formula  space group  functional  remark  formation energy from the elements [eV atom⁻¹]
ordered InAs₀.₅Sb₀.₅  No. 160  PET-MAD-S 1.6 (machine-learned potential)  -  -0.29
MgSiP₂ (magnesium silicon phosphide)  No. 33  r2SCAN  doubtful: it includes the strain energy of another functional's geometry  -0.52